Calculations on Tl₂VCl₃F₃ [Fmm2, No. 42] with SCAN+rVV10 (remark: doubtful: it includes the strain energy of another functional's geometry) yield an energy of mixing from Tl2VF6 and Tl2VCl6 in the Fm-3m structure of -30.78 meV/atom.